formula  symmetry  case  method  result
Cu  Fm-3m  Cl-Cl pair (Cl on Cu's site), 108-site supercell, 2.91 Å apart, on lattice sites 2.53 Å apart, sharing 2 host neighbours  r²SCAN  relaxation volume difference ΔΩ<sub>rel</sub> (pair minus sum of isolated defects) 0.2 Å^3; largest shift in position of any host atom 0.17 Å; partial charge on chlorine from Bader analysis -0.60 e; shortest chlorine-copper distance 2.43 Å; displacement of Cl from the ideal lattice site 0.20 Å
aluminum  Fm-3m  Cu-Ti complex formed by replacing two Al atoms with one Cu and one Ti, 108-site supercell, 4.85 Å apart, on lattice sites 4.88 Å apart, sharing 2 host neighbours  r²SCAN  relaxation volume difference ΔΩ<sub>rel</sub> (pair minus sum of isolated defects) 0.4 Å^3; largest shift in position of any host atom 0.05 Å; partial charge on copper from Bader analysis -0.85 e; shortest copper-aluminum distance 2.77 Å; displacement of Cu from the ideal lattice site 0.02 Å; partial charge on titanium from Bader analysis 0.92 e